First-principles data

[HSE06] trigonal CoAg (P3m1): net magnetization = 1.03 μB per atom
[r2SCAN+D3(BJ)] Bi3S4 (R-3m), I substituting for S (3-fold site), 1 in 16: substitution energy E_sub = 0.54 eV
[r2SCAN+D3(BJ)-ATM] orthorhombic calcium stannate, substitutional sodium on the calcium site, 1 out of 8: substitution energy E_sub = 5.51 eV
[r2SCAN] cubic Ba2YbReO6 (Fm-3m) (remark: doubtful): DOS within ~0.4 eV of EF = 0.890 states/eV per atom
[PBEsol] tetragonal germanium (P43212), substitutional tungsten atom (site 1 of 2), 1 out of 48 (remark: doubtful): substitution energy E_sub = 3.62 eV
[PBEsol] cubic UGe3(111) slab (Pm-3m), t_film = 7.2 Å: DOS within ~0.2 eV of EF = 1.451 states/eV per atom
[PBEsol] trigonal Zr6PdTe2 (P31m), neutral vacant zirconium site (11-fold site), supercell size: 27 atoms: DOS within ~0.4 eV of EF = 0.786 states/eV per atom
[r2SCAN+SOC] W3AgRh8 (P1), close pair: DOS within ~0.4 eV of EF = 0.683 states/eV per atom
[HSE06] HfTiGe (P4/nmm), neutral Ti-on-Hf antisite, 24-atom cell, from the pure elements (remark: doubtful: it includes the strain energy of another functional's geometry): defect formation enthalpy ΔHf = 0.48 eV
[HSE06] triclinic MgGaAlSe2Te2 (P1), substitutional bromine on the selenium site (site 1 of 2), 1 out of 10: theoretical widest band gap in the vicinity of the Fermi level = 1.436 eV, theoretical E_gap (HOMO-LUMO) = 0.813 eV, net spin magnetization integrated over the cell = 1 μ_B, largest local magnetic moment (spin contribution) = 0.254 μ_B
[r2SCAN] cubic ScFeIrRh (F-43m): DOS within ~0.4 eV of EF = 0.639 states/eV per atom, spin polarization around the Fermi energy = -56.74 %, largest local magnetic moment (spin contribution) = 3.487 μ_B
[HSE06] trigonal CsRbPtC2(11-20) slab (P3m1), t_film = 5.5 Å: EA = 0.54 eV